Q: What does HSE give for Zn6Ti13O32 (P2/m)?
A: The calculated band gap is 3.37 eV.

Q: What does r²SCAN give for ErPt4In (F-43m)?
A: The crystal density is 16.32 g cm⁻³, the decomposition energy ΔEd (compound minus competing phases) is 103 meV/atom and the density of states at the Fermi level is 0.59 per eV per atom.

Q: What does r²SCAN+rVV10 give for AgCuReCl6 (P21)?
A: The average volume per atom is 22.2 Å3/atom.

Q: What does r²SCAN give for RuC (P-6m2) (no spin)?
A: The enthalpy of formation is 0.62 eV/atom.

Task: estimate the r²SCAN result for Ti7Ta5Pd16 (P4/mmm).
Answer: largest local moment 0.55 μB, net magnetization 0.00 T, magnitude of the spin polarization at the Fermi level 0.00 % and energy of the lowest non-ferromagnetic order relative to the ferromagnetic state -11 meV per magnetic atom

Q: What does G₀W₀@r²SCAN (with r²SCAN's spin-orbit coupling added) give for Ga5As3Te3 (P31m)?
A: The calculated smallest direct gap from G0W0 with spin-orbit coupling is 1.05 eV and the calculated G0W0+SOC direct–fundamental gap difference is 0.00 eV.

Task: estimate the r²SCAN result for BiO64W16Zr7 (R3).
Answer: crystal density 5.11 g cm⁻³, decomposition energy ΔEd (compound minus competing phases) 60 meV/atom and cohesive energy Ec 6.55 eV/atom

Q: What does r²SCAN give for Ag5GaPt3 (P-3m1)?
A: The crystal density is 13.03 g cm⁻³, the decomposition energy ΔEd (compound minus competing phases) is 19 meV/atom, the cohesive energy Ec is 4.00 eV/atom and the density of states at the Fermi level is 0.33 per eV per atom.